Simulation summary

rev-vdW-DF2 predicts that an ordered monolayer of the phosphonic acid C11H25O4P (R-PO(OH)2 → RPO3H* + H*, R = 11-hydroxyundecyl, H* on a surface anion) on clean monoclinic ZrO2(-111) (surface density 2.25 molecules per nm², 1 in each cell) (remark: this kind of calculation missed its lab check; such tilts were far too large; protons moved, so the layer isn't quite the equation's product) has a tail-group tilt (from surface normal) of 67 °.